{"compound": "4H-SiC", "space_group": "No. 186", "system": "S_{Si} center, 4H polytype, charge -1, spin 1/2, on the quasi-cubic site of Si, about Cs symmetry, nucleus: C with 1 S at 1.87 Å and 3 Si at 1.88 Å, 3.27 Å from the atom with the most spin", "method": "HSE", "remark": "rough, as it's sensitive to the k-mesh", "principal ¹³C hyperfine value (smallest in size) [MHz]": 47.3, "principal ¹³C hyperfine value (middle in size) [MHz]": 47.3, "principal ¹³C hyperfine value (largest in size) [MHz]": 85.2, "core-polarization part of the isotropic ¹³C hyperfine coupling [MHz]": -13.7}